Computed values

Within DFT-PBEsol, the (001) orthorhombic Ga$_5$Ir$_6$Ni surface [Immm] (slab thickness = 6.4 Å) is found to have a vacuum work function of 5.2 eV.
the (001) orthorhombic Rh$_3$TiZr$_2$ surface [Immm] (slab thickness = 14.6 Å) was studied in r²SCAN+SOC, where its vacuum work function equals 3.9 eV.
the (11-20) hexagonal CuGeTi surface [P6$_3$mc] (slab thickness = 4.1 Å) was studied in hybrid DFT (HSE06), where its vacuum work function equals 4.2 eV.
Within DFT (r2SCAN), the (100) tetragonal Ba$_2$Bi$_2$Sn surface [P4/mbm] (slab thickness = 16.8 Å) is found to have a vacuum work function of 3.0 eV.
Within HISS, the (100) surface of tetragonal europium dicarbide (EuC$_2$) [I4/mmm] (slab thickness = 5.7 Å) is found to have a vacuum work function of 3.2 eV.
Within HSEsol, the (010) monoclinic Bi$_3$S$_3$Se surface [P2$_1$/m] (slab thickness = 3.8 Å) is found to have a vacuum work function of 4.6 eV.
Within optB88-vdW, the (001) surface of Hf2PtGa2 [C2/m] (8.6 Å film) is found to have a vacuum work function of 3.9 eV.
Within DFT-PBEsol, the (100) orthorhombic AgGe$_2$Ir surface [Pmn2$_1$] (slab thickness = 7.4 Å) is found to have a vacuum work function of 4.3 eV.
the (001) monoclinic NTaV$_2$ surface [C2/m] (slab thickness = 11.3 Å) was studied in DFT (LDA) (remark: doubtful), where its vacuum work function equals 3.8 eV.
Within r²SCAN+D3(BJ), an ultrathin sheet of hexagonal zirconium ditelluride (ZrTe$_2$) [P6$_3$mc] (thickness of 3 layers) (remark: doubtful: the result may have an error that comes from the set-up or the analysis) is found to have a vacuum work function of 5.0 eV.
Within AM05, the (110) tetragonal In$_3$PtSc$_4$ surface [P4/mmm] (slab thickness = 9.1 Å) is found to have a vacuum work function of 3.2 eV.
Within DFT-PBEsol, the (010) monoclinic La$_6$Ru$_2$Zn surface [C2/m] (slab thickness = 7.8 Å) is found to have a vacuum work function of 2.9 eV.